{"compound": "ordered Na0.5Li0.5S", "space_group": "P63/mmc, no. 194", "method": "SevenNet-l3i5 (machine-learned potential)", "minimum optical phonon frequency ω_min at the Γ point (imaginary modes negative) [cm-1]": 43.07}
{"compound": "Ni2CoMn", "space_group": "Pmmm, no. 47", "system": "(001)-plane biaxial strain: -0.8%", "method": "LDA", "remark": "not the ground state; doubtful", "elastic strain energy [meV atom⁻¹]": 2.136, "average in-plane normal stress (+ tensile, − compressive) [GPa]": -4.074}
{"compound": "CdMg3S2Se2", "space_group": "P3m1", "method": "SCAN", "calculated smallest valence-to-conduction band gap at the same k-point [eV]": 2.536}
{"compound": "SiGe5N8", "space_group": "Pm", "system": "+1.5% uniaxial strain along [001], other dimensions held", "method": "HSE06@PBE", "calculated smallest valence-to-conduction band gap at the same k-point [eV]": 3.811}
{"compound": "ordered In0.4Ga0.6N", "space_group": "C2, no. 5", "method": "vdW-DF", "average volume per atom [Å³/atom]": 14.0}
{"compound": "VHf3S8", "space_group": "P2/m, no. 10", "method": "LDA", "remark": "doubtful: it includes the strain energy of another functional's geometry", "E_form [eV per atom]": -1.47}
{"compound": "MnCr3Zn2O8", "space_group": "C2/m, no. 12", "method": "PBE+U", "maximum site-projected spin moment [μB]": 3.880}
{"compound": "Ca2Cr2GeO7", "space_group": "P-421m", "method": "r²SCAN", "magnetic moment per atom [Bohr magnetons per atom]": 0.50}